Computed values

formula & symmetry & case & theory & remark & result \\
\hline
A15 V3Ge & - & point defect Cr_Ge, 12.5% Cr & DFT-PBEsol & - & density of states within about 0.4 eV of the Fermi level 1.165 states/eV per atom \\
zeta phase Zn13Fe & - & - & DFT (r2SCAN) & - & density of states within about 0.4 eV of the Fermi level 0.269 states/eV per atom \\
tetragonal In5AuLa & P4/mmm, #123 & point defect Al_In (12-fold site), 1 in 20 & DFT-PBEsol & - & density of states within about 0.4 eV of the Fermi level 0.439 states/eV per atom \\
hexagonal AlMg3B8 & P6/mmm, #191 & point defect v_Al×, 48-atom cell & LDA (VWN) & - & density of states within about 0.4 eV of the Fermi level 0.223 states/eV per atom \\
tetragonal AlAu8 & I4/mmm, #139 & - & AM05 & - & density of states within about 0.4 eV of the Fermi level 0.327 states/eV per atom \\
monoclinic Sc4AsS2 & P21/m, #11 & - & hybrid DFT (HSE06) & - & density of states within about 0.4 eV of the Fermi level 0.421 states/eV per atom \\
cubic CuAu3 & Pm-3m, #221 & point defect Cr_Au, 16.7% Cr & DFT-PBEsol & - & density of states within about 0.4 eV of the Fermi level 0.359 states/eV per atom; spin polarisation near the Fermi level 4.96 %; net spin moment of the cell 4.357 μB; largest spin moment on one atom 3.721 μB \\
TiMoS2Se2 & Pm & I substituting for S (site 3 of 4), 25% I & DFT (r2SCAN) & - & density of states within about 0.4 eV of the Fermi level 0.581 states/eV per atom \\
Ti2Sn & P63/mmc & - & DFT (LDA) & - & density of states within about 0.4 eV of the Fermi level 0.958 states/eV per atom \\
MgTi2O4 & R3m & S substituting for O (site 4 of 4), 1 in 16 & hybrid DFT (HSE06) & doubtful: the cells may differ in a second way, such as a distortion that only some of them made, so their differences needn't come from the stated change & density of states within about 0.4 eV of the Fermi level 0.141 states/eV per atom \\
trigonal IrPu2 & P31m, #157 & point defect Al_Ir (site 2 of 2), 1 in 9 & DFT-PBEsol & - & density of states within about 0.4 eV of the Fermi level 3.282 states/eV per atom; spin polarisation near the Fermi level 78.46 %; net spin moment of the cell 100.3 μB; largest spin moment on one atom 5.105 μB \\
monoclinic Ga7Cu2Sr3 & C2/m, #12 & point defect Zn_Cu, 1 in 6 & DFT (r2SCAN) & - & density of states within about 0.4 eV of the Fermi level 0.347 states/eV per atom \\